DFT results

compound & symmetry & case & functional & remark & result \\
\hline
In-Zn-O in the amorphous phase (In:Zn at. ratio 2:1) & - & O atom (bonded to 3 In at 2.05 to 2.11 Å), undefected host, quenched structure no. 4 & r2SCAN & such values missed their lab check; a learned potential made the glass & ¹⁷O quadrupole coupling C_Q (eQV_zz/h) 3.65 MHz; η$_{Q}$ 0.31 \\
m-zirconium(IV) oxide & - & substitutional As impurity at the O site ($\mathrm{As_{O}}$), O site with Zr coordination number 3 and average bond distance 2.09 Å, supercell moment 1 μB for charge +2, 0 μB for charge +1 & r2SCAN & it has rearranged away from the named sites; one charge is never the lowest (negative U); such values missed their lab check & spectral width of the emission at T = 0 K (e⁻ capture, initial q = +2) 0.42 eV \\
divanadium nitride & P-31m & Bi impurity, Δμ$_{i}$ ≤ 0 and vacancy E$_{f}$ ≥ 0 as the only bounds on the rich limits, no limits from other compounds & PBEsol on r²SCAN geometries & the same calculation in r2SCAN missed its lab check; this route is in doubt & equilibrium E$_{a}$ for V-vacancy-assisted diffusion from the ground-state site, V-rich 3.66 eV; activation energy for V-vacancy-mediated diffusion at equilibrium under N-rich conditions, referenced to the most stable site 1.98 eV \\
amorphous Ga-Zn oxide (Ga:Zn = 1:5) & - & Zn atom (neighbours O at 1.89 and 1.97 Å; H at 1.58 Å; nearest metal Zn at 3.16 Å; 1.58 Å from the defect) at an O vacancy with one H 2.4 Å away (charge 0; as H on metal; the missing O was bonded to 1 Ga and 3 Zn; the metals nearest to the vacant site are Ga at 1.7 Å, Zn at 2.1 Å, Zn at 2.1 Å, Zn at 2.5 Å and Ga at 3.2 Å) & HSE06 on r²SCAN geometries & a learned potential made the glass; this form is never the stable one in HSE06 & s-channel spin population in the atom's projector augmented-wave sphere -0.001 electrons; atomic p spin population (PAW sphere) 0.012 electrons; d contribution to the atomic spin moment inside the PAW sphere 0.008 electrons \\